Simulation summary

Formula; Space group; Theory; Remark; Result
SrPdIn6; P4/mmm; r2SCAN; -; "strontium electric field gradient (Vzz) 2.80 ×10²¹ V/m²; η of the EFG at Sr 0.00; absolute value of eQV_zz/h at the strontium nucleus 20.6 MHz; highest ν_NQR(Sr) 3.44 MHz"
CaLa2MgN; P4/mmm; r²SCAN+rVV10; -; "free-carrier plasma energy without interband screening 3.28 eV; smallest principal value of unscreened ħω_p 3.17 eV; lowest plasmon energy 10.47 eV; localized surface plasmon resonance quality factor −ε1/ε2 at 633 nm 0.02; total solar absorptance of an opaque surface 48 %; visible light transmittance of a 10 nm film 36 %"
InGaTeO6; P-31c; r2SCAN; -; computed smallest same-k valence-to-conduction gap with SOC 2.43 eV
K7SrLu2B15O30; R32; r2SCAN; -; "nearest-neighbour B–O distance 1.33 Å; nearest-neighbour Lu–O distance 2.17 Å; nearest-neighbour Sr–O distance 2.51 Å; nearest-neighbour K–O distance 2.70 Å"
Hf2TiNbC4; P2/m; r2SCAN; -; "R(450 nm) 42 %; R(550 nm) 42 %; R(633 nm) 39 %; R(650 nm) 38 %"
Y3MgRhIr2Sn2; Amm2; r2SCAN; -; "electron occupation of the 4d subshell per yttrium atom 2.1; occupied Y 4d band center relative to the Fermi level -2.57 eV; electron occupation of the 4d subshell per rhodium atom 8.6; occupied Rh 4d band center relative to the Fermi level -2.53 eV; electron occupation of the 5d subshell per iridium atom 8.2; occupied Ir 5d band center relative to the Fermi level -2.42 eV"
TmAcNpO6; P-31c; HSE06; 4f levels left out; computed band gap 3.93 eV
NaCu2H3S2O10; C2/m; r²SCAN+U; -; magnetic moment 0.00 μB per atom
Zr2Ti2Co2In5; P2/m; r2SCAN; -; magnetic moment 0.00 μB per atom
Cs2TeI4Cl2; I4/mmm; r²SCAN+rVV10; -; "electron effective mass in the ab plane 0.30 mₑ; electron effective mass along c 0.98 mₑ"
DyCoSn2; P-1; r2SCAN; -; "average Bader charge of Dy 1.56 e; average Bader charge of Co -0.66 e; average Bader charge of Sn -0.45 e"
LiSr2ScSi2; Ibam; r2SCAN; -; volume 26.1 Å³/atom
RuCuZnGa; F-43m; r2SCAN; -; "color coordinate L* 77; colour parameter a* 0.00; b* value 9; C*ab 9"
CaY2CuAu2In3; Amm2; r2SCAN; -; "absorptive part of the interband relative permittivity at 3 eV 13; absorptive part of the interband relative permittivity at 5 eV 5.2"
Nb2Al3; Fdd2; r2SCAN; -; "color coordinate L* 75; colour parameter a* 1; b* value -1; C*ab 1"
Na2BiGaBr6; R3; r²SCAN+rVV10; -; "electron effective mass in the ab plane 1.1 mₑ; electron effective mass along c 0.90 mₑ"
CsScBr4; C2/c; r²SCAN+rVV10; -; volume 36.2 Å³/atom
Tl3Ca2PaS6; C2/m; HSE06; -; computed band gap 2.55 eV
Cr2(PO4)3; R-3c; r²SCAN+U; -; "unscreened plasma frequency 1.07 eV; rms band velocity at the Fermi level 1.23 ×10⁵ m/s; ρλ 58.6 ×10⁻¹⁶ Ω m²; lowest plasma frequency ωp 0.88 eV; maximum plasma frequency 1.15 eV; ρ × λ (best axis) 51.2 ×10⁻¹⁶ Ω m²"
TiCoPd; C2/m; r2SCAN; -; maximum ρλ over the transport axes 29.0 ×10⁻¹⁶ Ω m²
Mg2Au3; I4/mmm; r2SCAN; -; "absorptive part of the interband relative permittivity at 3 eV 6.0; absorptive part of the interband relative permittivity at 5 eV 4.4"
CsAg3S2; C2/m; r2SCAN; -; "⟨V_Bader⟩(Cs) 36.7 Å3; ⟨V_Bader⟩(Ag) 19.3 Å3; ⟨V_Bader⟩(S) 26.0 Å3"
Sr2AgGa4Ge3; P-4m2; r2SCAN; -; "absorptive part of the interband relative permittivity at 0.5 eV 96; absorptive part of the interband relative permittivity at 0.75 eV 32; absorptive part of the interband relative permittivity at 1 eV 24; absorptive part of the interband relative permittivity at 1.25 eV 26; absorptive part of the interband relative permittivity at 1.5 eV 23; absorptive part of the interband relative permittivity at 2 eV 24"
MnTe2; R-3m; r²SCAN+rVV10; -; nearest-neighbour Mn–Te distance 2.72 Å
MgPd3Ag; C2/c; r2SCAN; -; "unscreened plasma frequency 5.06 eV; rms band velocity at the Fermi level 7.02 ×10⁵ m/s; ρλ 14.3 ×10⁻¹⁶ Ω m²; lowest plasma frequency ωp 4.19 eV; maximum plasma frequency 5.50 eV; ρ × λ (best axis) 11.9 ×10⁻¹⁶ Ω m²"
C18H48Si4Sn; R3; r²SCAN+rVV10; -; "stiffness matrix element C11 15.2 GPa; stiffness matrix element C12 6.9 GPa; stiffness matrix element C13 4.9 GPa; stiffness matrix element C33 21.9 GPa; stiffness matrix element C44 4.7 GPa; stiffness matrix element C14 1.8 GPa"
ordered Mg0.5Zn0.5Cu2; F-43m; r2SCAN; -; bulk modulus B0 115 GPa
Li4AlNbO6; C2; r2SCAN; -; "nearest-neighbour Al–O distance 1.91 Å; nearest-neighbour Nb–O distance 1.98 Å; nearest-neighbour Li–O distance 2.03 Å"
La5Y3As8; R-3m; r²SCAN+rVV10; -; "modulus of elasticity in shear 48.6 GPa; elastic modulus 120 GPa; Poisson's ratio 0.24; density ρ 5.89 g/cm3; bulk modulus 75.8 GPa; Ranganathan–Ostoja-Starzewski anisotropy index 0.67"
AlVO4; I-4; r2SCAN; -; "electron occupation of the 3p subshell per aluminum atom 0.6; VBM-referenced center of mass of the occupied Al 3p partial DOS -3.05 eV; electron occupation of the 3d subshell per vanadium atom 2.9; VBM-referenced center of mass of the occupied V 3d partial DOS -3.20 eV; electron occupation of the 2p subshell per oxygen atom 4.9; VBM-referenced center of mass of the occupied O 2p partial DOS -2.07 eV"
MgRuTeO6; P42nm; r2SCAN; -; "magnesium electric field gradient (Vzz) 0.65 ×10²¹ V/m²; η of the EFG at Mg 0.23; absolute value of eQV_zz/h at the magnesium nucleus 3.11 MHz; highest ν_NQR(Mg) 0.922 MHz; ruthenium electric field gradient (Vzz) 18.0 ×10²¹ V/m²; η of the EFG at Ru 0.09"
Ti4MoCo; Cmmm; r2SCAN; -; "modulus of elasticity in shear 60.0 GPa; elastic modulus 157 GPa; Poisson's ratio 0.31; density ρ 6.14 g/cm3; bulk modulus 134 GPa; Ranganathan–Ostoja-Starzewski anisotropy index 0.20"